Simulation summary

orthorhombic Ti₂In (No. 63) by MS-PBEl => electronic DOS in a window of about ±0.2 eV centered on the Fermi energy 0.890 states/eV per atom
tetragonal LaRuAsO (100) surface (No. 129), thickness t = 8.2 Å by PBEsol+DMFT => largest screened d-shell local moment in the paramagnetic phase 0.254 Bohr magnetons, largest instantaneous d-shell magnetic moment 1.517 Bohr magnetons, mass enhancement m*/m 1.216
trigonal Pb₄Cd₂Se₅Te (101̄0) surface (No. 164), thickness t = 7.4 Å by r2SCAN meta-GGA => computed smallest valence-to-conduction band gap at the same k-point 1.083 eV
tetragonal ScCoBN (100) surface (No. 129), thickness t = 9.9 Å by vdW-DF3-opt2 => work function Φ 4.3 eV
trigonal ZrSn₂O₆ (No. 162), neutral O monovacancy, supercell of 27 atoms by HSE06 hybrid DFT => computed maximum gap around the Fermi energy 2.941 eV, computed E_LUMO − E_HOMO 2.941 eV
orthorhombic LaPTe (No. 62) by r2SCAN+D4 => volume per atom 27 Å^3/atom
orthorhombic Rb₂Pt₃S₄ (No. 69) by DFT (PBEsol) => computed band-gap energy 1.3 eV
Nb2CSSe (P3m1), Si substituting for C, 1 in 7 by TM (remark: doubtful: it includes the strain energy of another functional's geometry) => ΔE_sub 2.1 eV
SrCa2In2Ge (Cmcm), (010) surface, 17.5 Å film by DFT (PBEsol) => surface formation energy 0.5 J/m^2
monoclinic Hf₄ZrSe₁₀ (No. 12), two-dimensional structure, 1L nanosheet by r2SCAN+D3(BJ) => electron affinity (EA) 5.0 eV
monoclinic LaGa₃ (No. 12), Sn atom occupying a Ga lattice site (site 3 of 3), substituted fraction x = 1/24 by DFT (PBEsol) => electronic DOS in a window of about ±0.4 eV centered on the Fermi energy 0.327 states/eV per atom
tetragonal Ba₃SrCa₂ (No. 123) by DFT (PBEsol) => single-crystal elastic constant C33 13.39 GPa, single-crystal elastic constant C44 11.83 GPa, Poisson's ratio νH in the Hill approximation 0.289
trigonal ZrTi₂SnS₈ (No. 156), neutral Sn-on-S antisite defect (site 1 of 8), supercell of 36 atoms by r2SCAN meta-GGA => total spin moment ms of the cell 3.956 Bohr magnetons, largest atomic spin magnetic moment 0.578 Bohr magnetons
cubic TiCrIrZn (110) surface (No. 216), thickness t = 10.7 Å by DFT (PBEsol) => net magnetization 0.7 Bohr magnetons per atom
monoclinic strontium selenate (001) surface (No. 14), thickness t = 10.4 Å by HSE06 hybrid DFT => computed band-gap energy 5.8 eV
CoAu8 (I4/mmm), (100) surface, 4.3 Å film by DFT (PBEsol) (remark: not the ground state) => surface formation energy 1.3 J/m^2
orthorhombic strontium metatantalate (No. 62), Hf atom occupying a Sr lattice site, substituted fraction x = 1/4 by N12 => total spin moment ms of the cell 0.003 Bohr magnetons, largest atomic spin magnetic moment 0.000 Bohr magnetons
BaLa2Se3 (P-3m1) by PET-MAD-S 1.6 (machine-learned potential) => GH 30.45 GPa, Young's modulus E in the Hill approximation 78.48 GPa, single-crystal elastic constant C11 101.1 GPa, single-crystal elastic constant C12 36.08 GPa, single-crystal elastic constant C13 46.59 GPa, single-crystal elastic constant C33 96.93 GPa
tetragonal Rh₃Cu (No. 139), Li atom occupying a Cu lattice site, substituted fraction x = 1/8 by DFT (PBEsol) => ΔE_sub -0.4 eV
orthorhombic B₈N₃P₄As (No. 25), Zn atom occupying a B lattice site (site 1 of 6), 6.25% Zn substitution by r2SCAN meta-GGA => unit cell dimension a 3.023 Å, lattice constant b 6.185 Å, cell length c 8.553 Å, average bond length at the dopant site (2 nearest neighbors) 1.926 Å, change in average atomic volume 3.921 %
hexagonal YIrBi (No. 189) by vdW-DF-cx => electronic DOS in a window of about ±0.2 eV centered on the Fermi energy 0.555 states/eV per atom
orthorhombic scandium tantalate (No. 30) by mBJ => median ħω of optical transitions 8.737 eV
tetragonal NbWMo₁₄ (No. 123), neutral Nb-on-Mo antisite defect (site 2 of 5), 32-atom supercell, elemental reference states by HSE06 hybrid DFT (remark: doubtful: it includes the strain energy of another functional's geometry) => defect formation energy -0.5 eV
CsNbP2O8 (C2/m), neutral H interstitial, 36-atom cell, from the pure elements by PET-OMat-S (machine-learned potential) => defect formation energy 0.0 eV
CuAu-type LiBi, Sn atom occupying a Bi lattice site, substituted fraction x = 1/16 by DFT (PBEsol) => electronic DOS in a window of about ±0.4 eV centered on the Fermi energy 0.332 states/eV per atom
hexagonal TiNbWN₃ (No. 174), neutral Nb monovacancy, 36-atom supercell, elemental reference states by HSE06 hybrid DFT (remark: doubtful: it includes the strain energy of another functional's geometry) => defect formation energy 4.4 eV
monoclinic MgZn₃Sn₂O₈ (No. 12), neutral O monovacancy (next to 1 Mg, 2 Sn and 1 Zn), 28-atom supercell, elemental reference states by DFT (PBEsol) => defect formation energy 4.4 eV
rhombohedral GaAl₃PSb₃ (No. 160), neutral Ga monovacancy, 32-atom supercell, elemental reference states by HSE06 hybrid DFT (remark: doubtful: it includes the strain energy of another functional's geometry) => defect formation energy 4.0 eV
CuSbF6 (Fm-3m), neutral Cu-on-Sb antisite, 32-atom cell by DFT-LDA => electronic DOS in a window of about ±0.4 eV centered on the Fermi energy 0.455 states/eV per atom, spin polarization ratio near the Fermi energy -14.75 %, total spin moment ms of the cell 0.582 Bohr magnetons, largest atomic spin magnetic moment 0.302 Bohr magnetons
trigonal HfZrBiSb (112̄0) surface (No. 164), thickness t = 8.2 Å by DFT-LDA (remark: doubtful: it includes the strain energy of another functional's geometry) => surface formation energy 1.3 J/m^2
tetragonal V₅W₂Cr (No. 139) by r2SCAN meta-GGA => electronic DOS in a window of about ±0.2 eV centered on the Fermi energy 1.097 states/eV per atom
Sc4GaGeC2 (P-6m2), (11-20) surface, 6.5 Å film by HISS (remark: doubtful: it includes the strain energy of another functional's geometry) => surface formation energy 1.5 J/m^2